According to r2SCAN+rVV10, tetragonal Cu2ScSb2O4Se2 (space group I4/mmm) has a field gradient Vzz (Cu) of 1.28 ×10²¹ V/m², a field gradient's asymmetry (Cu) of 0.00, a quadrupole coupling size (Cu) of 6.80 MHz, a highest NQR line (Cu) of 3.40 MHz, a field gradient Vzz (Sc) of -0.33 ×10²¹ V/m² and a field gradient's asymmetry (Sc) of 0.00.
According to r²SCAN, cubic Ru2NbIn (space group Fm-3m) has an absorption of a small sphere in water (400 to 700 nm) of 4.6 μm²/μm³ and an absorption of a small sphere in water (700 to 1350 nm) of 1.6 μm²/μm³.
According to r2SCAN+rVV10, monoclinic Tl2Po5 (space group C2/m) has an interband ε2 (3 eV) of 12 and an interband ε2 (5 eV) of 4.8.
According to r²SCAN, hexagonal Co2TiGe (space group P6_3/mmc) has an electrons per atom (filled shells, Co 3d) of 7.9, a band centre from the Fermi level (filled shells, Co 3d) of -2.36 eV, an electrons per atom (filled shells, Ti 3d) of 2.9, a band centre from the Fermi level (filled shells, Ti 3d) of -2.02 eV, an electrons per atom (filled shells, Ge 4s) of 1.4 and a band centre from the Fermi level (filled shells, Ge 4s) of -9.66 eV.
According to r²SCAN, orthorhombic CaLa3Pt2 (space group Pmc2_1) has a colour CIELAB (L*) of 78, a colour CIELAB (a*) of 0.00, a colour CIELAB (b*) of 16 and a colour CIELAB (C*) of 16.
At the r2SCAN+U level, trigonal SrPuRuO6 (space group P-31c) shows an energy above hull of 72 meV/atom and a density of 6.47 g/cm³.
At the r²SCAN level, Y4HfAs5 (space group I4/m) shows a nearest neighbours (Hf–As) of 2.76 Å and a nearest neighbours (Y–As) of 2.86 Å.
According to r²SCAN, PdAu2Sn4 (space group R-3m) has a reflectance (450 nm) of 70 %, a reflectance (550 nm) of 72 %, a reflectance (633 nm) of 70 % and a reflectance (650 nm) of 70 %.